First-principles data

NiTi2(PO4)3 (R-3c) was studied in r²SCAN+U, where its G-modulus equals 64 GPa and its E equals 167 GPa.